| compound | theory | remark | static dielectric constant |
|---|---|---|---|
| amorphous aluminum hafnium strontium oxide (Hf/(Al+Hf+Sr) = 0.34, Sr/(Al+Hf+Sr) = 0.27) | r2SCAN | a learned potential made the glass | 12.6 |